Calculated properties

r²SCAN gives a nearest-neighbor V(Ge)–Hf(Ge) pair in tetragonal germanium dioxide (in the lowest form on its migration path) (remark: a rival form or path lies close; not checked against measurements) a minimum principal component of the elastic dipole tensor, charge state -4, Fermi level at the valence band maximum (positive for expansion) of 20.9 eV, a middle eigenvalue of the elastic dipole tensor, charge state -4, EF at the valence band maximum (positive for lattice expansion) of 31.8 eV and a largest eigenvalue of the defect force-dipole tensor at charge -4, with the Fermi level at the valence band edge (positive when the defect expands the lattice) of 35.2 eV.
DD-r²SCAN predicts that a nearest-neighbor V(Si)–Se(Si) pair in β-silicon carbide (in the lowest form on its migration path) (remark: not checked against measurements) has a minimum principal component of the elastic dipole tensor, charge state +1, Fermi level at the valence band maximum (positive for expansion) of -27.7 eV, a middle eigenvalue of the elastic dipole tensor, charge state +1, EF at the valence band maximum (positive for lattice expansion) of -1.4 eV and a largest eigenvalue of the defect force-dipole tensor at charge +1, with the Fermi level at the valence band edge (positive when the defect expands the lattice) of 5.4 eV.
r²SCAN gives Au(i) in theta-alumina (in the lowest form on its migration path) (remark: a rival form or path lies close; not checked against measurements) a minimum principal component of the elastic dipole tensor, charge state +1, Fermi level at the valence band maximum (positive for expansion) of 18.2 eV, a middle eigenvalue of the elastic dipole tensor, charge state +1, EF at the valence band maximum (positive for lattice expansion) of 25.5 eV and a largest eigenvalue of the defect force-dipole tensor at charge +1, with the Fermi level at the valence band edge (positive when the defect expands the lattice) of 32.3 eV.
HSE gives a nearest-neighbor Mg(Al)–Ca(Al) pair in aluminum nitride (in its lowest form at each charge) (remark: the spin is unsure; not checked against measurements) an algebraically smallest eigenvalue of Pij, the elastic dipole tensor, in the 0 charge state (positive if the crystal expands) of 17.2 eV, a median of the three elastic dipole tensor eigenvalues for the defect with charge 0 (positive when the crystal tends to expand) of 25.1 eV and a largest eigenvalue of the defect force-dipole tensor at charge 0 (positive when the defect expands the lattice) of 25.5 eV.
DD-r²SCAN predicts that a nearest-neighbor Ga(i)–N(O) pair in beta-gallium oxide (C2/m) (in its lowest form at each charge) (remark: not checked against measurements) has an algebraically smallest eigenvalue of Pij, the elastic dipole tensor, in the 0 charge state (positive if the crystal expands) of 23.1 eV, a median of the three elastic dipole tensor eigenvalues for the defect with charge 0 (positive when the crystal tends to expand) of 24.9 eV and a largest eigenvalue of the defect force-dipole tensor at charge 0 (positive when the defect expands the lattice) of 31.7 eV.
HSEsol gives a nearest-neighbor Si(Al)–Mg(Al) pair in rhombohedral lanthanum aluminate (R-3c) (in its lowest form at each charge) (remark: rough, as the host's stress is far from linear; the supercell may bias an open shell's anisotropy; not checked against measurements) a minimum principal component of the elastic dipole tensor, charge state +2, Fermi level at the valence band maximum (positive for expansion) of -1.8 eV, a middle eigenvalue of the elastic dipole tensor, charge state +2, EF at the valence band maximum (positive for lattice expansion) of 5.1 eV and a largest eigenvalue of the defect force-dipole tensor at charge +2, with the Fermi level at the valence band edge (positive when the defect expands the lattice) of 11.7 eV.
r²SCAN gives a nearest-neighbor Cl(i)–Bi(Si) pair in silicon (in its lowest form at each charge) an algebraically smallest eigenvalue of Pij, the elastic dipole tensor, in the 0 charge state (positive if the crystal expands) of 15.3 eV, a median of the three elastic dipole tensor eigenvalues for the defect with charge 0 (positive when the crystal tends to expand) of 15.7 eV and a largest eigenvalue of the defect force-dipole tensor at charge 0 (positive when the defect expands the lattice) of 29.1 eV.
HSE gives a nearest-neighbor Si(Ga)–Mg(Ga) pair in gallium nitride (in its lowest form at each charge) (remark: not checked against measurements) an algebraically smallest eigenvalue of Pij, the elastic dipole tensor, in the 0 charge state (positive if the crystal expands) of -4.7 eV, a median of the three elastic dipole tensor eigenvalues for the defect with charge 0 (positive when the crystal tends to expand) of -3.7 eV and a largest eigenvalue of the defect force-dipole tensor at charge 0 (positive when the defect expands the lattice) of -2.1 eV.
r²SCAN predicts that Bi(Y) in cubic yttrium oxide (Ia-3) (in its lowest form at each charge) (remark: not checked against measurements) has a minimum principal component of the elastic dipole tensor, charge state +2, Fermi level at the valence band maximum (positive for expansion) of -2.5 eV, a middle eigenvalue of the elastic dipole tensor, charge state +2, EF at the valence band maximum (positive for lattice expansion) of -2.5 eV and a largest eigenvalue of the defect force-dipole tensor at charge +2, with the Fermi level at the valence band edge (positive when the defect expands the lattice) of -0.4 eV.